crystal, case, functional, remark, result
Si(100)-(2×1) passivated with one H per dimer atom (two per dimer), "etch step (*Si)2(*SiH)SiH + HF(g) → (*Si)2(*SiH)SiF + H2(g) (HF replacing H), in-plane supercell area: 1.18 nm2", ωB97M-V//r2SCAN+rVV10 with a CCSD(T) cluster correction, r2SCAN+rVV10 missed its lab check on barriers, activation energy from the adsorbed state 1.63 eV; TS energy relative to separated reactants 1.45 eV; reverse barrier height referenced to the adsorbed products 2.43 eV; overall barrier including desorption (largest rise from any state to a later one) 1.63 eV
low-cristobalite SiO2(101) with 4.9 single silanol groups per square nanometre, "reaction Zn-O-H* + HfCl4 → Zn-O-HfCl3* + HCl (next cycle's ligand exchange; following O-H* + ZnMe2 → O-ZnMe* + CH4 and then O-ZnMe* + H2O → O-Zn(OH)* + CH4; the grafted Zn is bonded to one O and one OH of the surface), 1.63 nm² simulation cell", r2SCAN+rVV10, this method missed its lab check on barriers, "activation energy from the adsorbed state 1.34 eV; transition state energy with respect to the isolated reactants -0.63 eV; Eb,rev referenced to the adsorbed products 0.05 eV; overall energy barrier including desorption (largest rise from any state to a later one) 1.63 eV"